Computed values

Within r2SCAN meta-GGA, the Mössbauer signal from 197Au nuclei in Ca2Au3Zn6 (space group #189) is found to have a Mössbauer quadrupole splitting of gold of -2.34 mm/s, a V_zz(Au) of -20.4 ×10²¹ V/m² and an electric field gradient asymmetry η at the gold nucleus of 0.71.
Within r2SCAN + spin-orbit coupling, positive charge carriers (holes) in CuIn5Se4S4 (space group #111) (remark: The undoped crystal's own electrons and holes change the coefficient by 10 μV/K or more up to 10¹⁹ per cm³ at 600 K and up to 10²⁰ at 900 K, and the second set's often at heavier doping and lower temperature too. Those values, of which some even have their sign reversed, hang on the gap, and on giving electrons and holes the same relaxation time. r2SCAN usually makes a gap too narrow. HSE06 gives these bands a gap of 1.34 eV; The holes are so heavy that they may hop rather than move in bands, which the calculation assumes) is found to have a thermoelectric power (TEP) at 600 K with doping of 1e+18 per cubic centimetre of -104 μV K⁻¹.
amorphous Y2O3 on Si was studied in r2SCAN meta-GGA (remark: a learned potential made the glass; this method failed its lab check), where its dielectric film density equals 4.978 g/cm^3 and its insulator's high-frequency relative permittivity ε_∞ equals 3.784.
Within r2SCAN meta-GGA, YbPO4 (space group I41/amd) is found to have an absolute difference between majority- and minority-spin VBM energies of 0.17 eV and a width of the fully spin-polarized energy window above the CBM of 5.84 eV.
Within GW (G₀W₀@r2SCAN), ThNBr (space group #129) is found to have a theoretical E_gap of 3.87 eV.
Sc3Ni8Au (space group R3m) was studied in r2SCAN meta-GGA, where its V_zz(Au) equals 1.46 ×10²¹ V/m², its electric field gradient asymmetry η at the gold nucleus equals 0.00, its magnitude of the Au quadrupole coupling constant equals 19.3 MHz and its highest pure quadrupole resonance frequency of gold equals 9.67 MHz.
LiHg2GaCl4 (space group #70) was studied in r2SCAN+rVV10, where its magnitude of the Hg quadrupole coupling constant equals 11.5 MHz and its highest pure quadrupole resonance frequency of mercury equals 6.04 MHz.
The 197Au Mössbauer spectrum of LaYPdAu (space group Amm2) was studied in r2SCAN meta-GGA, where its Mössbauer quadrupole splitting of gold equals 1.98 mm/s, its V_zz(Au) equals 18.6 ×10²¹ V/m² and its electric field gradient asymmetry η at the gold nucleus equals 0.11.
Within r2SCAN meta-GGA, Sc8IrSn2 (space group #12) is found to have a V_zz(Ir) of 11.7 ×10²¹ V/m², an electric field gradient asymmetry η at the iridium nucleus of 0.06, a magnitude of the Ir quadrupole coupling constant of 230 MHz and a highest pure quadrupole resonance frequency of iridium of 115 MHz.
Within r2SCAN meta-GGA, MgIr2Sn (space group #123) is found to have a V_zz(Ir) of 17.6 ×10²¹ V/m² and an electric field gradient asymmetry η at the iridium nucleus of 0.54.
MgAu2Ge (space group #11) was studied in r2SCAN meta-GGA, where its V_zz(Au) equals 17.1 ×10²¹ V/m² and its electric field gradient asymmetry η at the gold nucleus equals 0.35.
MnCoZnGa (space group #121) was studied in r2SCAN + spin-orbit coupling, where its magneto-crystalline anisotropy energy density K_MCA equals -0.036 MJ/m³ and its magnetic anisotropy ΔE equals -0.0057 meV per magnetic atom.